Simulation summary

We ran r2SCAN+rVV10 on laitakarite (Bi4Se3) (R-3m, No. 166) and found that its net spin moment is 0.00 Bohr magnetons per atom.
When orthorhombic BaCaMn2O6 (C2221, No. 20) is calculated with PBEsol, the net spin moment is 0.00 Bohr magnetons per atom.